r2SCAN+D3(BJ) predicts that chalcostibite CuSbS2 (remark: doubtful: it includes the strain energy of another functional's geometry) has a formation energy of -0.4 eV atom⁻¹. In the lab, it shows a formation enthalpy of -119 kJ/mol (298 K, EMF). PET-MAD-S 1.6 (machine-learned potential) gives Ti4CN2 [I-4m2] a formation energy of -1.6 eV atom⁻¹. PET-MAD-S 1.6 (machine-learned potential) gives RbBaHgBi intermetallic [F-43m] a formation energy of -0.7 eV atom⁻¹. PET-OMat-S (machine-learned potential) predicts that LaCuC2 [Cmcm] has a formation energy of 0.0 eV atom⁻¹. HSE06 hybrid DFT gives titanium cobalt phosphide (Ti2CoP) [Amm2] (remark: doubtful: it includes the strain energy of another functional's geometry) a formation energy of -0.7 eV atom⁻¹. AM05+SOC predicts that MgPt2Al intermetallic [I4/mmm] (remark: doubtful: it includes the strain energy of another functional's geometry) has a formation energy of -0.9 eV atom⁻¹. rVV10 gives copper molybdenum bromide (Cu2MoBr6) [R-3] a formation energy of -0.7 eV atom⁻¹. SevenNet-0 (machine-learned potential) gives rhombohedral LaAlO3 [R-3c] a formation energy of -3.3 eV atom⁻¹. Experimentally, it has a formation enthalpy of -1801.6 kJ/mol (perovskite, 298 K). PBEsol+SOC predicts that Ag2RaSiS4 [I-42m] has a formation energy of -0.9 eV atom⁻¹. OFR2 predicts that Ru6GeSi2 [P-62m] has a formation energy of -0.1 eV atom⁻¹. r2SCAN meta-GGA predicts that CdSnP2 chalcopyrite has a formation energy of -0.2 eV atom⁻¹. As measured, it has a formation enthalpy of -89.8 kJ/mol. N12 predicts that VGe2I6 [C2/m] (remark: doubtful: it includes the strain energy of another functional's geometry) has a formation energy of -0.3 eV atom⁻¹. r2SCAN+D3(BJ)-ATM gives BaMgNa2V2O8 [P-3] a formation energy of -2.8 eV atom⁻¹. optB88-vdW predicts that Lu4CNO2 [I4/mmm] (remark: doubtful: it includes the strain energy of another functional's geometry) has a formation energy of -2.3 eV atom⁻¹. MS1 predicts that strontium zinc oxide (SrZnO2) [Pnma] (remark: doubtful: it includes the strain energy of another functional's geometry) has a formation energy of -2.1 eV atom⁻¹. MACE-MPA-0 (machine-learned potential) predicts that iron platinum nickel nitride (FePtNi2N) [P4/mmm] (remark: not the ground state) has a formation energy of -0.1 eV atom⁻¹. PET-MAD-S 1.6 (machine-learned potential) predicts that CsRbAu2Cl2F4 [Cm] has a formation energy of -1.7 eV atom⁻¹. DFT (PBEsol) gives strontium silver copper oxide (Sr2AgCuO4) [C2/m] a formation energy of -1.6 eV atom⁻¹. PET-OMat-S (machine-learned potential) gives scandium indium yttrium nitride (Sc2In2YN5) [C2/m] a formation energy of -1.0 eV atom⁻¹. DFT-LDA gives Ta4Nb3V intermetallic [P4/mmm] (remark: doubtful: it includes the strain energy of another functional's geometry) a formation energy of 0.0 eV atom⁻¹. MS1 gives Hg2SnGeAs4 [I-42m] a formation energy of 0.0 eV atom⁻¹. r2SCAN meta-GGA gives magnesium platinum aluminum germanide (Mg3PtAl3Ge2) [P-62m] a formation energy of -0.5 eV atom⁻¹. HSE06 hybrid DFT predicts that RuNiGaMg intermetallic [Pmmm] has a formation energy of -0.4 eV atom⁻¹. PET-OMAD-S (machine-learned potential) predicts that RbBe3ZnPAs2 [Pmm2] has a formation energy of -0.3 eV atom⁻¹. r2SCAN meta-GGA gives InGa3Sb2As2 [Pm] a formation energy of -0.3 eV atom⁻¹. MACE-MPA-0 (machine-learned potential) predicts that K6B2As3P [P1] has a formation energy of -0.4 eV atom⁻¹. HSE06 hybrid DFT predicts that Ti2Ru intermetallic [P-3m1] has a formation energy of -0.6 eV atom⁻¹. DFT-LDA predicts that ScNbAl4 intermetallic [F-43m] (remark: doubtful: it includes the strain energy of another functional's geometry) has a formation energy of -0.4 eV atom⁻¹. r2SCAN+D4 gives indium gallium telluride (InGaTe2) [R3m] (remark: doubtful: it includes the strain energy of another functional's geometry) a formation energy of -0.4 eV atom⁻¹. HSE06 hybrid DFT predicts that La2AuZn [Pm] has a formation energy of -0.6 eV atom⁻¹. optPBE-vdW predicts that Zn2AsBr [I-42d] has a formation energy of -0.5 eV atom⁻¹. r2SCAN meta-GGA gives SnPbCd2SeTe3 [Pm] a formation energy of -0.5 eV atom⁻¹.